{"compound": "NaKNb2O6", "space_group": "R3", "system": "at 2 GPa", "method": "PBEsol", "remark": "doubtful", "directionally averaged hole effective mass (harmonic mean) [m_0]": 1.794}
{"compound": "tetragonal Na2CdF2Cl2", "space_group": "No. 123", "method": "r2SCAN+D3(BJ)", "directionally averaged hole effective mass (harmonic mean) [m_0]": 1.145}
{"compound": "Ruddlesden-Popper Sr2MnO4", "system": "-1% uniaxial strain along [110]", "method": "r2SCAN", "directionally averaged hole effective mass (harmonic mean) [m_0]": 2.179, "maximum site-projected spin moment [μB]": 2.725, "ΔE vs. the undeformed cell [meV/atom]": 1.075, "axial stress under uniaxial loading (tensile positive) [GPa]": -2.476, "lab value": "unstrained Sr2MnO4 (K2NiF4 type, I4/mmm): ordered moment = 2.42 μB (for Mn, along c, neutron diffraction)"}
{"compound": "orthorhombic CaPbTi2O6", "space_group": "No. 25", "system": "at 2.5 GPa", "method": "LDA", "remark": "doubtful", "directionally averaged hole effective mass (harmonic mean) [m_0]": 1.399}
{"compound": "monoclinic CdSnSi2O6", "space_group": "No. 15", "method": "PBEsol", "directionally averaged hole effective mass (harmonic mean) [m_0]": 1.257}
{"compound": "zincblende indium phosphide", "space_group": "No. 216", "system": "+1% uniaxial strain along [111]", "method": "r2SCAN+rVV10", "directionally averaged hole effective mass (harmonic mean) [m_0]": 0.168, "lab value": "unstrained InP (F-43m): hole mass = 0.64 m_e (density-of-states)"}
{"compound": "rhombohedral Sr2F3Cl", "space_group": "No. 160", "method": "PBEsol", "remark": "doubtful", "directionally averaged hole effective mass (harmonic mean) [m_0]": 2.617}
{"compound": "monoclinic Zn10SSe8Te", "space_group": "No. 8", "system": "-2% biaxial strain in the (001) plane", "method": "PBEsol", "remark": "doubtful", "directionally averaged hole effective mass (harmonic mean) [m_0]": 0.268}
{"compound": "monoclinic Li4GeCO6", "space_group": "No. 5", "system": "at 8 GPa", "method": "mBJ", "directionally averaged hole effective mass (harmonic mean) [m_0]": 2.078}
{"compound": "trigonal HfSiC2", "space_group": "No. 156", "method": "AM05", "directionally averaged hole effective mass (harmonic mean) [m_0]": 1.069}
{"compound": "hexagonal Ba3SrTa2O9", "space_group": "No. 194", "method": "AM05", "directionally averaged hole effective mass (harmonic mean) [m_0]": 2.422}
{"compound": "ScIn2GaO6", "space_group": "R3", "system": "+2% uniaxial strain along [1-100]", "method": "PBEsol", "remark": "doubtful", "directionally averaged hole effective mass (harmonic mean) [m_0]": 1.948}